When Re2NiRa4O12 in No. 166 is calculated with r²SCAN+U, the spontaneous magnetization is 0.085 T.
When CuYBaTeS2 in No. 63 is calculated with r²SCAN+rVV10, the Vzz at the S nucleus is 4.16 ×10²¹ V/m², the S quadrupolar asymmetry parameter ηQ is 0.37, the S quadrupolar coupling constant CQ (absolute value) is 6.97 MHz and the highest zero-field quadrupole resonance frequency of the S nuclei is 3.57 MHz.
We ran DFT-r2SCAN on Sn3ZnPd4Ba2 in No. 115 and found that its absorption cross section per particle volume (C_abs/V) for a small sphere immersed in water, 400 to 700 nm is 33 μm²/μm³ and its absorption cross section per particle volume (C_abs/V) for a small sphere immersed in water, 700 to 1350 nm is 6.0 μm²/μm³.
When HfCuNS in No. 166 is calculated with DFT-HSE06, the calculated bandgap is 1.83 eV.
When Zn4Ag4La3 in No. 71 is calculated with DFT-r2SCAN, the smallest zinc–zinc separation d_min is 2.59 angstrom, the shortest Ag–Zn bond length is 2.61 angstrom and the shortest La–Zn bond length is 3.28 angstrom.
When Sn2GaAu in No. 160 is calculated with DFT-r2SCAN, the bandgap calculated with spin–orbit coupling (SOC) is 0.00 eV.
When MnCaSr3O6 in No. 167 is calculated with r²SCAN+U, the Vzz at the Sr nucleus is -7.45 ×10²¹ V/m², the Sr quadrupolar asymmetry parameter ηQ is 0.52, the Sr quadrupolar coupling constant CQ (absolute value) is 55.0 MHz, the highest zero-field quadrupole resonance frequency of the Sr nuclei is 8.96 MHz, the Vzz at the Ca nucleus is -7.14 ×10²¹ V/m² and the Ca quadrupolar asymmetry parameter ηQ is 0.00.
We ran DFT-r2SCAN on Mo2Ca5N7 in No. 2 and found that its number of 4d electrons per molybdenum atom in filled states is 4.0, its centroid of the occupied Mo 4d PDOS (E_VBM = 0) is -4.33 eV, its number of 2p electrons per nitrogen atom in filled states is 4.4 and its centroid of the occupied N 2p PDOS (E_VBM = 0) is -3.01 eV.